DFT results

When Pb3Ge7 in I-4m2, tetragonal (same cell size and shape as Sn3Ge7) is calculated with LDA, the calculated band gap is 0.00 eV. We ran GW (G0W0@r²SCAN) on SrSc2HfO6 in R-3, rhombohedral and found that its calculated band gap is 6.67 eV. When HfCdGa2 in P4/mmm is calculated with r2SCAN, the calculated band gap is 0.00 eV. In experiments on unstrained LiInTe2 (tetragonal, I-42d), the band gap is 1.5 eV (direct). We ran PBEsol on LiInTe2 in I-42d (on the lattice of LiGaTe2) and found that its calculated band gap is 1.59 eV. When KSbTe2 in R3m is calculated with PBE0, the calculated band gap is 1.68 eV. When TaMoAsBi in Imm2 is calculated with LAK, the calculated band gap is 0.00 eV. When Ta2Si5C7 in R3m is calculated with HLE17, the calculated band gap is 0.00 eV. When BaSr3Zr4O12 in P-42m, tetragonal ((001) plane strained biaxially by +1%, remaining dimensions unchanged) is calculated with HSE06, the calculated band gap is 5.00 eV.